DFT results

- N_O in a-InGaZnO$_{4}$, O site originally coordinated by Ga (1.91 Å) and three In (2.14, 2.26 and 2.33 Å): HSE06 (relaxed in HSE06) (remark: a learned potential made the glass; not checked against measurements, and a related check on crystals missed; one site in one model) effective electron correlation energy (U) 0.44 eV